Crystal & Symmetry & Case & Theory & Remark & Formation energy [eV] \\
\hline
Ta2NbIn2S6 & C2 & neutral indium vacancy (V_In), 33-atom supercell, referenced to the pure elements & vdW-DF2 & doubtful: it includes the strain energy of another functional's geometry & -0.39 \\
HfPdNiAl & P63mc & neutral Pd-on-Hf antisite, 32-atom cell, from the pure elements & DFT-HSE06 & doubtful: it includes the strain energy of another functional's geometry & 1.90 \\
ordered Sn0.375Si0.125Ge0.5 & Cm & neutral tin vacancy (V_Sn) (site 1 of 6), 48-atom supercell, referenced to the pure elements & DFT-HSE06 & doubtful: it includes the strain energy of another functional's geometry & 2.32 \\
Ba3RuFe2O9 & P-3m1 & neutral oxygen vacancy (V_O) (next to 1 Fe and 1 Ru), 30-atom supercell, referenced to the pure elements & DFT-PBEsol & doubtful & 2.69 \\
TiPtSTe3 & P3m1 & neutral antisite platinum on the titanium sublattice (Pt_Ti), 24-atom supercell, referenced to the pure elements & r2SCAN+rVV10 & doubtful: it includes the strain energy of another functional's geometry & 2.53 \\
ScVCr2O6 & R3 & neutral antisite scandium on the chromium sublattice (Sc_Cr) (site 2 of 2), 40-atom supercell, referenced to the pure elements & r2SCAN+rVV10 & doubtful: it includes the strain energy of another functional's geometry & -3.31 \\
NbVAl2 & P4/mmm & neutral aluminum vacancy (Vac_Al), 32-atom supercell, referenced to the pure elements & DFT-PBEsol & - & 2.80 \\
Mg2Zn3S4Se & Cm & neutral zinc vacancy (V_Zn) (next to 4 S), 30-atom supercell, referenced to the pure elements & WC & doubtful: it includes the strain energy of another functional's geometry & 4.42 \\
Hf3IrAu2Al3 & P31m & neutral antisite hafnium on the gold sublattice (Hf_Au), 27-atom supercell, referenced to the pure elements & DFT (LDA) & doubtful: it includes the strain energy of another functional's geometry & 3.25 \\
Sr4Au3Bi & I4/mmm & neutral gold vacancy (V_Au) (8-fold site), 32-atom supercell, referenced to the pure elements & DFT-PBEsol & - & 1.25 \\
SrMg6Zn4 & P-6m2 & neutral zinc vacancy (V_Zn) (9-fold site), 33-atom supercell, referenced to the pure elements & TM & doubtful: it includes the strain energy of another functional's geometry & 0.66 \\
CaThI6 & R-3 & neutral Ca-on-Th antisite, 32-atom cell, from the pure elements & DFT-r2SCAN & - & 3.53 \\
Sc4IrPd3 & P4/mmm & neutral antisite palladium on the scandium sublattice (Pd_Sc) (next to 8 Pd and 6 Sc), 32-atom supercell, referenced to the pure elements & DFT-r2SCAN & - & 0.63 \\
ordered Mg0.75Zn0.25O & P-43m & neutral antisite zinc on the magnesium sublattice (Zn_Mg), 32-atom supercell, referenced to the pure elements & MACE-MPA-0+D3(BJ) (machine-learned potential) & - & 2.46 \\
YAuIn & P31m & neutral gold vacancy (V_Au) (next to 6 In and 3 Y), 27-atom supercell, referenced to the pure elements & DFT (LDA) & doubtful: it includes the strain energy of another functional's geometry & 1.90 \\
ZrTiAs2Te2 & Imm2 & neutral antisite tellurium on the titanium sublattice (Te_Ti), 30-atom supercell, referenced to the pure elements & r2SCAN+SOC & doubtful: it includes the strain energy of another functional's geometry & 4.77 \\
Ti5TaIr2 & P-4m2 & neutral titanium vacancy (V_Ti) (site 1 of 2), 32-atom supercell, referenced to the pure elements & optPBE-vdW & doubtful: it includes the strain energy of another functional's geometry & 2.36 \\
CaLa2Cu4Si4 & Immm & neutral La-on-Cu antisite (4-fold site), 33-atom cell, from the pure elements & PET-OMAD-S (machine-learned potential) & - & 1.54 \\
Ni3Pb2S2 & R-3m & neutral sulfur vacancy (V_S), 28-atom supercell, referenced to the pure elements & DFT-HSE06 & doubtful: it includes the strain energy of another functional's geometry & 3.01 \\
La5Ti2O12 & C2/m & neutral La vacancy (site 2 of 3), 38-atom cell, from the pure elements & AM05 & doubtful: it includes the strain energy of another functional's geometry & 14.20 \\
YAgZrS4 & Imma & neutral sulfur vacancy (V_S) (next to 1 Ag, 1 Y and 2 Zr), 28-atom supercell, referenced to the pure elements & PET-OMAD-S (machine-learned potential) & - & 3.38 \\
Zr5C4N & C2/m & neutral zirconium vacancy (V_Zr) (site 3 of 3), 30-atom supercell, referenced to the pure elements & MACE-MPA-0 (machine-learned potential) & - & 7.55 \\
Ni2VPO7 & Cm & neutral oxygen vacancy (Vac_O) (site 1 of 5), 33-atom supercell, referenced to the pure elements & DFT-PBEsol & - & 3.09 \\
Ba4CaAl5Sn & P-6m2 & neutral aluminum vacancy (V_Al) (3-fold site), 33-atom supercell, referenced to the pure elements & DFT-PBEsol & - & 1.09 \\